First-principles data

transition-state theory on rev-vdW-DF2//r2SCAN+rVV10 gives bis(ethylcyclopentadienyl)ruthenium adsorbed on a full inhibitor layer of benzaldehyde (bound by benzaldehyde → C7H5O* + ½ H2; 2.5 per nm²) on bare Ru(0001) (1.57 nm² cell, gas at 10 Pa) (remark: not checked against measurements; with estimated vibrations) a common logarithm of the fraction of sites occupied by the intact molecule at equilibrium at 250 °C, disregarding reactions of -6.6.
transition-state theory on rev-vdW-DF2//r2SCAN+rVV10 predicts that MoCl5 adsorbed on a full inhibitor layer of butyl(dimethylamino)dimethylsilane (bound by SiMe2(nBu)(NMe2) → SiC8H20N* + ½ H2; 2.0 per nm²), less one molecule per cell, on bare tungsten(110) (A = 1.48 nm², P = 10 Pa) (remark: not checked against measurements; its electronic state is in doubt; with estimated vibrations) has a common logarithm of the fraction of sites occupied by the intact molecule at equilibrium at 400 °C, disregarding reactions of 0.0.
transition-state theory on rev-vdW-DF2//r2SCAN+rVV10 gives MoO2Cl2 adsorbed on a full inhibitor layer of aniline (bound by aniline + OH* → C6H6N* + H2O; 2.7 per nm²), less one molecule per cell, on OH-terminated a-MoO3 (4.1 OH/nm²) as a model for molybdenum native oxide (A = 1.46 nm², P = 10 Pa) (remark: not checked against measurements; a structure isn't fully relaxed; one patch of a glass that a learned potential made; with estimated vibrations) a common logarithm of the fraction of sites occupied by the intact molecule at equilibrium at 400 °C, disregarding reactions of -6.6.
transition-state theory on rev-vdW-DF2//r2SCAN+rVV10 predicts that MoOCl4 adsorbed on a full inhibitor layer of pyridine (bound by pyridine → C5H4N* + ½ H2; 4.6 per nm²) on bare molybdenum(110) (A = 1.54 nm², P = 10 Pa) (remark: not checked against measurements; each molecule is taken to wait as the bound ion; the adsorbed precursor is ionized, so this holds only at about one per cell; with estimated vibrations) has a common logarithm of the fraction of sites occupied by the intact molecule at equilibrium at 400 °C, disregarding reactions of 0.0.
transition-state theory on rev-vdW-DF2//r2SCAN+rVV10 predicts that bis(ethylcyclopentadienyl)ruthenium adsorbed on a full inhibitor layer of aniline (bound by aniline + OH* → C6H6N* + H2O; 3.6 per nm²) on wurtzite CoO(0001) with 5.7 bridging OH per nm² (a model of native cobalt oxide) (A = 1.40 nm², P = 10 Pa) (remark: not checked against measurements; this method nearly closes the oxide's gap; with estimated vibrations) has a common logarithm of the fraction of sites occupied by the intact molecule at equilibrium at 250 °C, disregarding reactions of -9.3.
transition-state theory on ωB97M-V//r2SCAN+rVV10 predicts that H2 adsorbed on amorphous Si3N4 with 4.3 NH2 and 4.3 NH per nm², carrying the product of N-H* + Mo(NtBu)2(NMe2)2 → N-Mo(NtBu)2(NMe2)* + HNMe2 (A = 2.33 nm², P = 10 Pa) (remark: not checked against measurements; one patch of a glass that a learned potential made; the slab has a lower form) has a common logarithm of the fraction of sites occupied by the intact molecule at equilibrium at 250 °C, disregarding reactions of -7.5.
transition-state theory on r2SCAN+rVV10 gives H2 adsorbed on Cu2O(100) with 5.6 bridging OH per nm² (a model of copper's native oxide), carrying the product of O-H* + Ru(PhEt)(Et-chd) → O-Ru(PhEt)(Et-chd·H)* (A = 1.43 nm², P = 10 Pa) (remark: not checked against measurements) a common logarithm of the fraction of sites occupied by the intact molecule at equilibrium at 250 °C, disregarding reactions of -7.0.
transition-state theory on ωB97M-V//r2SCAN+rVV10 gives (dimethylamino)trimethylsilane adsorbed on amorphous TiO2 film surface with an areal OH density of 4.1/nm² (A = 1.46 nm², P = 10 Pa) (remark: not checked against measurements; one patch of a glass that a learned potential made) a common logarithm of the fraction of sites occupied by the intact molecule at equilibrium at 250 °C, disregarding reactions of -3.7.